Crystal	Space group	System	Functional	Result
(111) surface of SrF2	-	top Sr atom (originally bonded to 7 F) carrying 2 HCOO (the surface has 2 F fewer), cell area 1.29 nm²	r2SCAN+rVV10	atoms-in-molecules (AIM) Bader charge of Sr 1.71 e; total Bader charge on the ligands -1.72 e; outward displacement of the Sr atom 0.04 Å; minimum Sr-surface bond length 2.43 Å; remaining back-bond count of the Sr atom to the surface 5
orthorhombic Sb2Se3	Pnma	Sr on Sb's site, on the 4c site with 6 Se neighbours at a mean 2.95 Å	r2SCAN+rVV10	strontium Bader net charge at a total defect charge of +1 1.49 e; strontium Bader net charge at a total defect charge of -1 1.50 e
InAl3As4	No. 215	strontium replacing aluminum (SrAl), alloy with an ordered atomic arrangement	r2SCAN	strontium Bader net charge at a total defect charge of -1 1.41 e